First-principles data

compound & system & functional & remark & E$_m$^[$\bar{1}$01] (Ge interstitial/interstitialcy) [eV] & E$_m$^[1$\bar{2}$1] (Ge interstitial/interstitialcy) [eV] \\
\hline
interfacial diffusion of Ge along the Ti-terminated Cu(111)–TiN(111) coincidence boundary & 4:3 surface unit cells, twist angle 30°, in-plane strain in TiN of -2.4% and -2.4% & RPBE & the same calculation in r2SCAN missed its lab check; an idealized interface; may depend on the cell's width & 0.47 & 0.47 \\